Computed values

Crystal  Symmetry  System  Theory  Remark  Result
orthorhombic PaS₂I  Pmmn  -  r2SCAN+rVV10  -  rms atomic displacement of protactinium per Cartesian direction at 298 K 0.087 Å; rms atomic displacement of sulfur per Cartesian direction at 298 K 0.097 Å; rms atomic displacement of iodine per Cartesian direction at 298 K 0.133 Å
trigonal ordered W₀.₂₅Mo₀.₇₅Te₀.₅Se₁.₅  P3m1  free carriers (electrons)  r2SCAN with spin–orbit coupling  The undoped crystal's own electrons and holes change the coefficient by 10 μV/K or more up to 10¹⁸ per cm³ at 600 K and up to 10¹⁹ at 900 K, and the second set's often at heavier doping and lower temperature too. Those values hang on the gap, and on giving electrons and holes the same relaxation time. r2SCAN usually makes a gap too narrow. HSE06 gives these bands a gap of 0.83 eV  thermoelectric power at 900 K and a carrier density of 1e+18 cm⁻³ -153 uV/K; thermoelectric power at 900 K and a carrier density of 1e+19 cm⁻³ -302 uV/K; thermoelectric power at 900 K and a carrier density of 1e+20 cm⁻³ -304 uV/K; thermoelectric power at 900 K and a carrier density of 1e+21 cm⁻³ -139 uV/K